First-principles data

hafnium diselenide (HfSe2) (P6_3/mmc)
functional: PBE+D3(BJ)
unit-cell parameter a: 3.632 Å
unit-cell parameter c: 12.70 Å
D_calc: 7.705 g/cm³
average nearest-neighbor distance ⟨d_NN⟩: 2.685 Å
average layer spacing d_avg: 6.348 Å
measured: HfSe2 (P-3m1): density = 7.46 g/cm³

B1 cadmium(II) oxide, F_{O}, site fraction 1/16
functional: GGA-PBE
unit-cell parameter a: 4.800 Å
mean dopant–neighbour distance over the 6 closest atoms: 2.484 Å
relative variation of the volume per atom: 1.299 %

In2GaAsSb2 (P3m1)
functional: GGA-PBE
unit-cell parameter a: 4.480 Å
unit-cell parameter c: 10.98 Å
D_calc: 5.376 g/cm³
average nearest-neighbor distance ⟨d_NN⟩: 2.675 Å
minimum nearest-neighbour distance: 2.502 Å

Cs2SnBr3I3 (Fmm2), Te_{Br} (site 2 of 2), site fraction 1/12
functional: GGA-PBE
unit-cell parameter a: 11.48 Å
b-axis length: 12.06 Å
unit-cell parameter c: 11.62 Å
average nearest-neighbor distance at the doped site: 2.825 Å
relative variation of the volume per atom: 0.444 %

ScNbS2Se2 (C2/m)
functional: PBE+D3(BJ)
unit-cell parameter a: 12.18 Å
b-axis length: 3.513 Å
unit-cell parameter c: 6.249 Å
D_calc: 4.507 g/cm³
average nearest-neighbor distance ⟨d_NN⟩: 2.519 Å
interaxial angle β in the conventional cell: 97.24 degrees

ThBiSe (P4/nmm)
functional: r²SCAN
unit-cell parameter a: 4.376 Å
unit-cell parameter c: 8.873 Å

ScTaB2 (Pmn2_1)
functional: GGA-PBEsol
unit-cell parameter a: 3.133 Å
b-axis length: 6.424 Å
unit-cell parameter c: 4.702 Å
D_calc: 8.687 g/cm³
average nearest-neighbor distance ⟨d_NN⟩: 2.139 Å
minimum nearest-neighbour distance: 1.852 Å

α-tungsten disilicide, (001) biaxial strain, ε_∥ = -3.6%
functional: GGA-PBEsol
unit-cell parameter a: 3.089 Å
unit-cell parameter c: 7.941 Å
measured: unstrained WSi2 (C11, I4/mmm): a = 3.211, c = 7.868 Å

hexagonal SbNi
functional: GGA-PBEsol
unit-cell parameter a: 3.915 Å
unit-cell parameter c: 5.072 Å
D_calc: 8.900 g/cm³
average nearest-neighbor distance ⟨d_NN⟩: 2.564 Å
mean interatomic distance between antimony and its 6 nearest neighbouring atoms: 2.592 Å
measured: a = 3.92 Å (NiAs type), density = 8.23 g/cm³ (breithauptite, specific gravity)

Al5PAs3Sb (Cm)
functional: r²SCAN
unit-cell parameter a: 21.07 Å
b-axis length: 4.053 Å
unit-cell parameter c: 5.730 Å
D_calc: 3.613 g/cm³
average nearest-neighbor distance ⟨d_NN⟩: 2.446 Å
interaxial angle β in the conventional cell: 105.8 degrees

ZrNb3Si2C6 (P3m1), B_{C} (site 3 of 6), site fraction 1/18
functional: r²SCAN
unit-cell parameter a: 3.333 Å
unit-cell parameter c: 16.75 Å
mean dopant–neighbour distance over the 4 closest atoms: 2.047 Å
relative variation of the volume per atom: 1.185 %

Ba2CuO3 (Immm)
functional: GGA-PBEsol
unit-cell parameter a: 3.762 Å
b-axis length: 4.089 Å
unit-cell parameter c: 12.92 Å

CuSi2P3 (P3m1)
functional: GGA-PBE
unit-cell parameter a: 3.753 Å
unit-cell parameter c: 9.095 Å

orthorhombic platinum silicide (Pnma), Sn_{Si}, site fraction 1/16
functional: r²SCAN
unit-cell parameter a: 5.671 Å
b-axis length: 3.629 Å
unit-cell parameter c: 5.979 Å
mean dopant–neighbour distance over the 8 closest atoms: 2.751 Å
relative variation of the volume per atom: 2.042 %

AlBN2 (P3m1), Fe_{Al}, biaxial ε_∥ = -1.6% on (0001), doping level 1/9
functional: GGA-PBEsol
unit-cell parameter a: 2.806 Å
unit-cell parameter c: 4.728 Å
mean dopant–neighbour distance over the 4 closest atoms: 1.868 Å
relative variation of the volume per atom: 0.775 %

TaNbC2 (P4/mmm)
functional: GGA-PBEsol
unit-cell parameter a: 3.147 Å
unit-cell parameter c: 4.433 Å
D_calc: 11.27 g/cm³
average nearest-neighbor distance ⟨d_NN⟩: 2.217 Å
minimum nearest-neighbour distance: 2.217 Å

Si3CGe2 (P3m1), Sb substituting for Ge (site 1 of 2), 1 in 8
functional: GGA-PBEsol
unit-cell parameter a: 3.674 Å
unit-cell parameter c: 9.101 Å
mean dopant–neighbour distance over the 4 closest atoms: 2.508 Å
relative variation of the volume per atom: 2.566 %

Sc3BIn (R-3m), C_{B}, site fraction 1/7
functional: GGA-PBEsol
unit-cell parameter a: 6.532 Å
unit-cell parameter c: 7.993 Å
mean dopant–neighbour distance over the 6 closest atoms: 2.262 Å
relative variation of the volume per atom: -1.283 %

WMo3S4Te4 (P3m1)
functional: rVV10
unit-cell parameter a: 3.405 Å
unit-cell parameter c: 26.57 Å

selenium (Se) (P3_121), Bi_{Se}, biaxial ε_∥ = +3% on (0001), doping level 1/27
functional: PBE+D3(BJ)
unit-cell parameter a: 4.183 Å
unit-cell parameter c: 5.064 Å
mean dopant–neighbour distance over the 2 closest atoms: 2.751 Å
relative variation of the volume per atom: 0.292 %

CdZnBr4 (C2/m)
functional: PBE+D3(BJ)
unit-cell parameter a: 12.69 Å
b-axis length: 3.861 Å
unit-cell parameter c: 6.750 Å
D_calc: 5.080 g/cm³
average nearest-neighbor distance ⟨d_NN⟩: 2.668 Å
interaxial angle β in the conventional cell: 100.5 degrees

hexagonal Na3Sb (P63/mmc), Sn substituting for Sb, 1 in 6
functional: r²SCAN
unit-cell parameter a: 5.333 Å
unit-cell parameter c: 9.567 Å
mean dopant–neighbour distance over the 11 closest atoms: 3.313 Å
relative variation of the volume per atom: 0.850 %

alpha-gold monoselenide, S_{Se} (site 1 of 2), site fraction 1/12
functional: r2SCAN+D3(BJ)
unit-cell parameter a: 12.23 Å
b-axis length: 3.707 Å
unit-cell parameter c: 8.429 Å
mean dopant–neighbour distance over the 3 closest atoms: 2.370 Å
relative variation of the volume per atom: -0.707 %

CdHgZnSe3 (P3m1)
functional: GGA-PBEsol
unit-cell parameter a: 4.197 Å
unit-cell parameter c: 10.38 Å
D_calc: 6.449 g/cm³
average nearest-neighbor distance ⟨d_NN⟩: 2.543 Å
minimum nearest-neighbour distance: 2.439 Å

GeSb2Se2Te2 (R-3m), P substituting for Se, 1 in 8
functional: GGA-PBEsol
unit-cell parameter a: 4.102 Å
unit-cell parameter c: 37.56 Å
mean dopant–neighbour distance over the 6 closest atoms: 2.823 Å
relative variation of the volume per atom: -0.688 %

TeSe5 (P1), Bi_{Se} (site 1 of 5), site fraction 1/25
functional: GGA-PBE
unit-cell parameter a: 4.450 Å
b-axis length: 6.798 Å
unit-cell parameter c: 6.916 Å
mean dopant–neighbour distance over the 2 closest atoms: 2.756 Å
relative variation of the volume per atom: -1.689 %

ZnSiSb2 (R3m), Ge_{Si}, site fraction 1/13
functional: GGA-PBEsol
unit-cell parameter a: 4.274 Å
unit-cell parameter c: 20.74 Å
mean dopant–neighbour distance over the 4 closest atoms: 2.717 Å
relative variation of the volume per atom: 0.268 %

Ba2ZrTiO6 (Fm-3m)
functional: GGA-PBEsol
unit-cell parameter a: 8.142 Å

FeCoO2 (P4/mmm)
functional: GGA-PBEsol
remark: not the ground state
unit-cell parameter a: 2.990 Å
unit-cell parameter c: 4.188 Å
D_calc: 6.511 g/cm³
average nearest-neighbor distance ⟨d_NN⟩: 2.094 Å
minimum nearest-neighbour distance: 2.094 Å

Hg3S2Te (P3m1)
functional: GGA-PBEsol
unit-cell parameter a: 4.304 Å
unit-cell parameter c: 10.62 Å

Au5CuSn6 (P-3m1)
functional: GGA-PBEsol
unit-cell parameter a: 4.303 Å
unit-cell parameter c: 16.30 Å
D_calc: 11.19 g/cm³
average nearest-neighbor distance ⟨d_NN⟩: 2.746 Å
minimum nearest-neighbour distance: 2.566 Å

Na2AgIn3S6 (C2/m)
functional: GGA-PBEsol
unit-cell parameter a: 6.548 Å
b-axis length: 11.33 Å
unit-cell parameter c: 6.848 Å
D_calc: 4.754 g/cm³
average nearest-neighbor distance ⟨d_NN⟩: 2.655 Å
interaxial angle β in the conventional cell: 108.2 degrees